DFT results

wurtzite zinc oxide (P63mc), Cr-for-Zn substitution, charge +1, spin 3/2, about Cs symmetry, nucleus: Zn with 4 O at 1.95 to 1.99 Å, 3.32 Å from the atom with the most spin, mean of 2 alike
functional: DFT-HSE06
eQV_zz/h (⁶⁷Zn): 8.77 MHz
η: 0.51
spin density integrated over the atom's Voronoi cell: 0.007 electrons
PAW-sphere s spin population of the atom: 0.002 electrons
PAW-sphere p spin population of the atom: 0.002 electrons
d-orbital spin population in the atom's PAW sphere: 0.002 electrons